Simulation summary

r²SCAN+rVV10 run on amorphous SiO2 with 4.1 OH per nm², etch step (*O)SiF3 + CH3F(g) → *OCH3 + SiF4(g) (CH3F breaking the last Si-O back bond; once the site has reacted with 2 HF), at the Si that starts bonded to F at 1.56, F at 1.57, F at 1.57 and O at 1.60 Å, whose 1.60 Å bond breaks, 1.45 nm² cell (remark: one patch of a glass that a learned potential made; one site of one small amorphous model; the surface is metastable, as it has a lower form) finished: Si-F distance at the transition state (a bond that the reaction forms) = 1.71 Å, O-C distance at the transition state (a bond that the reaction forms) = 2.23 Å, scissile F–C bond length in the transition structure = 2.11 angstrom, scissile Si–O bond length in the transition structure = 1.68 angstrom, lower bound on the imaginary frequency of the transition state = 464 cm^-1
HSE06 (partly with r²SCAN force constants) + T-matrix and Boltzmann transport run on cubic BN, Ge atom occupying a B lattice site (Ge(B)), net charge +1 per defect, number density 1 x 10^20/cm^3, scattering by free charge carriers excluded (remark: the same calculation in r2SCAN missed its lab check on dopants that give free carriers; the defect's scattering is probably a little low; from a small supercell, whose images affect the defect strongly) finished: LTC at room temperature with the defect modelled solely by changes in interatomic force constants = 658 W/mK
ωB97M-V with measured sublimation enthalpies run on reaction Rh(acac)(CO)2(g) + 19/4 O2(g) → Rh(s) + 3 CO2(g) + 4 CO(g) + 7/2 H2O(g), acac: acetylacetonate (remark: this method missed its lab check) finished: reaction enthalpy at 298 K = -18.73 eV
r²SCAN+rVV10 run on Lu-doped wurtzite AlN with Lu on 33.3% of cation sites, (0001) film, -1% biaxial strain, one Al32Lu16N48 SQS, single-domain (remark: not checked against measurements) finished: 33 component of the piezoelectric stress tensor e = 1.88 C m⁻², 31 component of the piezoelectric stress tensor e = -0.74 C m⁻², 15 component of the piezoelectric stress tensor e = -0.39 C m⁻², e31,eff of a substrate-clamped thin film = -1.73 C m⁻²
HSE06-D3(BJ)//r²SCAN+rVV10 run on H-covered 2×2 GaN(0001) with adsorbed N adatoms, neutral Sn atom on Ga's site, 1.05 nm² supercell (remark: r2SCAN+rVV10 missed its lab check; the dopant has lost some of that site's bonds; the polar slab has an unscreened field) finished: fifth-to-third atomic layer segregation energy ΔE_seg (negative when energetically favored) = -1.10 eV
DD-PBE0 on HSE06 geometries run on β-Si3N4, Ti atom occupying a Si lattice site (Ti(Si)), charge -2, spin 1, about Cs symmetry, nucleus: Si with 4 N at 1.64 to 1.74 Å, 3.17 Å from the atom with the most spin (remark: the isotropic part lacks core polarization) finished: isotropic hyperfine interaction with the ²⁹Si nucleus = -11.5 MHz, anisotropic part b of the silicon-29 hyperfine interaction (where A∥ = a + 2b) = -0.79 MHz
DFT-r2SCAN run on layered hexagonal phase of AlN with a scandium cation fraction of 41.7%, constrained to stay flat, film constrained in plane to the (0001) net of the wurtzite phase, equibiaxial strain -3%, alloy modeled by one Al28Sc20N48 SQS (remark: not checked against measurements) finished: lattice parameter a = 3.208 angstrom, cell parameter c = 4.674 angstrom
ωB97M-V//r²SCAN+rVV10 run on amorphous Al2O3 surface with an OH density of 7.2 nm⁻², reaction Hf(OiPr)4 → Hf(OiPr)3* + OiPr* (Hf(OiPr)4 = tetraisopropoxohafnium), surface cell area 2.22 nm² (remark: r2SCAN+rVV10 missed its lab check on barriers; a higher saddle may lie on the way; an unconfirmed saddle; one patch of a glass that a learned potential made; other bonds change too; the saddle may be that of another motion; the slab has a lower form) finished: ETS relative to the separated reactants = -2.93 eV